Simulation summary

Heusler InPd2Sc, r2SCAN structure / HSE06 + Boltzmann transport with a constant relaxation time (remark: the same calculation in r2SCAN missed its lab check on Hall coefficients for a constant mean free path; the lattice has imaginary phonons at 295 K in one or more functionals) / ordinary RH at 295 K (low-field limit, negative if electron-like) 0.245 ×10⁻¹⁰ m³/C
gaseous SnMe3Ph⁻, doublet, anion of: trimethyl(phenyl)tin / ωB97X-D3(BJ) (remark: the ion is at best metastable) / shortest central atom–ligand distance d(Sn–C) 2.193 Å / longest Sn(center)–C(ligand) distance 2.286 Å / narrowest C–Sn–C angle 93 deg / widest C–Sn–C angle 165 deg
reaction MoCp2* + O* → Mo(cyclo[CCHCHCHCH])(Cp)* + OH* on Mo(110) / harmonic transition-state theory on RPBE//rev-vdW-DF2 / log₁₀(k1/s⁻¹), forward step, per site with θ = 1 for each adsorbed reactant, T = 200 °C -3.7 / log₁₀(k1/s⁻¹), forward step, per site with θ = 1 for each adsorbed reactant, T = 300 °C -0.8 / log₁₀(k1/s⁻¹), forward step, per site with θ = 1 for each adsorbed reactant, T = 400 °C 1.3 / log10 of the reverse reaction rate per site in s⁻¹ at unit coverages and 300 °C 2.9
amorphous InGaZnO4 generated with a cooling rate of 270 K/ps, Ga atom (neighbours O at 1.82, 1.86, 1.88 and 1.90 Å; nearest metal Zn at 3.09 Å), defect-free, quenched sample 8 / r2SCAN ΔSCF (remark: not checked against measurements; a learned potential made the glass) / Ga 2p XPS binding energy shift vs. the mean over Ga atoms in the defect-free film 0.07 eV
MgCp2 adsorbed on amorphous SiO2 with 4.1 OH per nm², coverage 0.69 per nm², intact / HSE06-D3//r2SCAN+rVV10 (remark: the same calculation in r2SCAN+rVV10 missed its lab check; partly dissociated, with a bond stretched by over 18%; one small patch, and a learned potential made the glass; the surface is metastable, as it has a lower form) / E_slab+ads − E_slab − E_ads,free -0.98 eV
gas-phase dissociative ionization e⁻ + ZrF(NMe2)2 → ZrF(NMe2) + NMe2⁺ + 2 e⁻ / B2GP-PLYP-D3(BJ)//ωB97X-D3(BJ) (remark: not checked against measurements; a ground state's spin is unsure; the ion is taken intact, though it has a lower isomer) / thermodynamic threshold energy at 0 K 12.98 eV
gas-phase dissociative ionization e⁻ + HfEtCl2 → HfEtCl⁺ (rearranged) + Cl + 2 e⁻ / r2SCAN-D4//ωB97X-D3(BJ) (remark: not checked against measurements) / thermodynamic threshold energy at 0 K 11.81 eV
aqueous conversion of [Si(C2HO4)(OH)3(H2O)] (trigonal bipyramidal, singlet, ligand bound by 1 carboxyl O, protonated at carboxyl O) to [Si(C2HO4)(OH)3] (tetrahedral, singlet, ligand bound by 1 carboxyl O, protonated at carboxyl O), balanced by liquid water; ligand, in any protonation state: oxalate / PBE0-D3(BJ)/SMD//B3LYP-D4 with no outer waters (remark: not checked against measurements) / Gibbs energy change under standard-state conditions at 25 °C -21.3 kJ/mol
HfO2 in the orthorhombic Pbcn structure with 12.5% Ti substitution on the cation sublattice, stress-free, one quasi-random Hf28Ti4O64 cell / HSE06 on r2SCAN+rVV10 geometries (remark: not checked against measurements) / theoretical electronic band gap (counting any defect levels) 5.03 eV
wet-etch step in which NH3 in water breaks the Si–Si bond of the SiH3-SiH3 model of silicon, 3 further explicit waters, etchant at 1 mol/L, direct path with no adduct / B3LYP-D4/C-PCM (remark: this method missed its lab check) / free energy difference at 25 °C between the two points that fix the ωB97M-V barrier (upper minus lower) 139.4 kJ/mol
hydroxylated (-111) surface of monoclinic HfO2 with 2.3 terminal and 2.3 bridging OH groups per nm², O atom (in C6H17HfN2O; bonded to H and Hf, and to Hf of the surface) of the adsorbed product of the step O-Hf(NEtMe)3* + H2O → O-Hf(NEtMe)2(OH)* + HNEtMe (earlier: Hf(NEtMe)4 binds at O-H and loses NEtMe as HNEtMe), coverage 0.76 per nm² / HSE06 ΔSCF on r2SCAN+rVV10 geometries (remark: its lab check passed, but had no case like this; the product may have lower forms) / O 1s BE (vs. E_vac of the adsorbate-free surface, one-point calibration to experiment) 537.33 eV / ΔEB(O 1s) relative to the substrate line 2.13 eV
Hf0.5Zr0.5O2:Sn (Pca2₁, Sn on 6.25% of cation sites), (001) film at -2% biaxial strain, one quasi-random Hf15Zr15Sn2O64 cell, single domain, axis 1 the long one and 3 along the polarization as counted from fluorite / r2SCAN+rVV10 (remark: not checked against measurements) / e33 -1.02 C m⁻² / e31 -1.12 C m⁻² / e32 -1.72 C m⁻² / e15 -0.10 C m⁻² / e24 0.74 C m⁻²
1:2 reaction of gaseous RhCl(PF3)2 and Al(CH3)3 yielding one formula unit of solid RhAl plus Al(CH3)2Cl(g), 2 PF3(g) and 4 CH3(g) / optB88-vdW//rev-vdW-DF2 (remark: this method missed its lab check, putting depositions too far uphill) / electronic reaction energy ΔEr 3.71 eV / ΔG_rxn (200 °C, each gas at 1 bar) 0.69 eV / ΔG_rxn (300 °C, each gas at 1 bar) 0.16 eV / ΔG_rxn (400 °C, each gas at 1 bar) -0.37 eV
CoSi (P213), randomly placed Si vacancies, 3.1 per 100 lattice sites, or 6% of the Si sites, begun with parallel moments / PBEsol / typical nearest-neighbor distance d(Si–Si) 2.69 Å / typical separation of Si from its nearest Co neighbour 2.27 Å / typical nearest-neighbor distance d(Co–Co) 2.66 Å
aqueous [Cu(C3H2O4)2(H2O)]²⁻, square pyramidal, doublet, ligand bound by 4 carboxyl O; ligand, in any protonation state: malonate / B3LYP-D4/C-PCM with 12 explicit outer waters / Cu–O(ligand carboxyl) bond distance (mean) 1.971 Å / mean copper–oxygen distance for inner-sphere water ligands 2.296 Å / hydrogen-bond number NHB (donor: solute, acceptor: outer waters) 2 / hydrogen-bond number NHB (donor: outer waters, acceptor: solute) 9
Pca2_1 Hf0.5Zr0.5O2 (001) slab in vacuum (6 cation layers), polar axis c, Hf and Zr in alternate planes, 1×2 cell, with 2 × (OH⁻ added on the positive face and H⁺ added on the negative face), doped with 1 Si for Hf per 53 Å² cell, dopants in the middle layers / LDA on r2SCAN+rVV10 geometries (remark: not checked against measurements; the doped film is only metastable) / silicon doping energy ΔE for film + SiO2 (α-cristobalite) → doped film + HfO2 (monoclinic) 1.209 eV per Si